compound; case; functional; remark; result
interstitial H near the interface of amorphous HfO2 on monolayer MoS2; 0.4 Å into the monolayer MoS2 from interface 2, bonded to 1 O at charge +1, bonded to 1 Hf at charge -1; HSE06+D3(BJ); "one site in one model; one charge is only metastable; this method missed its lab check; includes rebonding"; "vertical 0→+1 CTL above the VBM of 1L MoS₂ 0.86 eV; reorganisation energy released in charge state +1 after vertical charge transition from 0 3.40 eV; mass-weighted atomic displacement on charge capture or emission, ΔQ (+1/0) 8.8 amu^½ Å"
molybdenum vacancy close to the a-SiO₂/ML-MoS₂ interface; 3.1 Å into the monolayer MoS2 from interface 1, at a site bonded to 6 S; HSE06+D3(BJ); "one site in one model; includes a wider rearrangement of the stack; the carrier is trapped on other atoms nearby; a broken-symmetry spin state; this method missed its lab check"; "vertical 0→-1 CTL above the VBM of 1L MoS₂ 1.25 eV; reorganisation energy released in charge state -1 after vertical charge transition from 0 0.19 eV; vertical -1→0 CTL above the VBM of 1L MoS₂ 0.82 eV; reorganisation energy released in charge state 0 after vertical charge transition from -1 0.23 eV; mass-weighted atomic displacement on charge capture or emission, ΔQ (0/-1) 2.9 amu^½ Å"